Computed values

Task: estimate the r2SCAN-L result for the (10-10) surface of Sc3RhAl3Sn2 (P-62m) (18.0 Å film) (remark: doubtful: it includes the strain energy of another functional's geometry).
Answer: surface energy 1.01 J/m^2

Q: What does MACE-MPA-0 (machine-learned potential) give for a (010)-oriented surface of Ga (Cmcm) (film 16.0 angstroms in thickness)?
A: The surface energy is 0.49 J/m^2.
Measurements on Ga (Cmce) find a mean surface energy of 0.77 J/m² (293 K).

Q: What does DFT-LDA give for a (100)-oriented surface of LiFeN (Pmn2_1) (film 5.7 angstroms in thickness) (remark: doubtful: it includes the strain energy of another functional's geometry)?
A: The surface energy is 2.27 J/m^2.

Task: estimate the HSE12s result for a (10-10)-oriented surface of hexagonal Cr2N (film 12.3 angstroms in thickness) (remark: doubtful: it includes the strain energy of another functional's geometry).
Answer: surface energy 2.50 J/m^2